| Formula | Symmetry | Method | Result |
|---|---|---|---|
| HfAuAl | #216 | r²SCAN | elastic constant (C11) 204 GPa; elastic constant (C12) 101 GPa; elastic constant (C44) 78.5 GPa |
| MgSnAsP | #24 | r2SCAN+rVV10 and r2SCAN | elastic constant (C11) 79.4 GPa; elastic constant (C12) 47.0 GPa; elastic constant (C13) 48.9 GPa; elastic constant (C22) 85.8 GPa; elastic constant (C23) 49.3 GPa; elastic constant (C33) 80.0 GPa |
| MnNbMoO6 | P42nm | r2SCAN+U and HSE06 | elastic constant (C11) 245 GPa; elastic constant (C12) 153 GPa; elastic constant (C13) 134 GPa; elastic constant (C33) 299 GPa; elastic constant (C44) 64.4 GPa; elastic constant (C66) 171 GPa |
| huntite-type LaFe$_3$(BO$_3$)$_4$ | - | r2SCAN+U and HSE06 | elastic constant (C11) 316 GPa; elastic constant (C12) 190 GPa; elastic constant (C13) 112 GPa; elastic constant (C33) 197 GPa; elastic constant (C44) 51.0 GPa; elastic constant (C14) 26.7 GPa |